At the r2SCAN+U level, SrW2O6 (space group C2/m) shows a specific heat capacity at constant volume cV (T = 298 K) of 0.309 J/(g K). According to HSE06 with spin–orbit coupling, p-type transport in BaLaAlO₄ (space group No. 19) has a maximum S²σ/τ at 300 K of 15 ×10¹⁰ W/(m K² s), a maximum S²σ/τ at 600 K of 21 ×10¹⁰ W/(m K² s) and a maximum S²σ/τ at 900 K of 24 ×10¹⁰ W/(m K² s).